Simulation summary

With LAK on r²SCAN geometries, we obtain for hexagonal SiC (4H, P6₃mc) containing 7.6×10²⁰ Ti atoms/cm³ in place of 1.56% of the C atoms (periodic array of neutral dopants, site beside 4 Si (quasi-cubic), at the undoped r2SCAN lattice, site symmetry m, no spin-orbit coupling) (remark: not checked against measurements) a calculated mean energy of the third-lowest impurity band in the gap (above the valence band edge) of 3.07 eV, a calculated bottom of the third-lowest impurity band in the gap (above the valence band edge) of 2.98 eV, a calculated top of the third-lowest impurity band in the gap (above the valence band edge) of 3.12 eV, a filling of the third-lowest impurity band in the gap of 0.0 %, a share on Ti of the third-lowest impurity band in the gap of 51 % and a share on Ti's neighbors of the third-lowest impurity band in the gap of 8 %.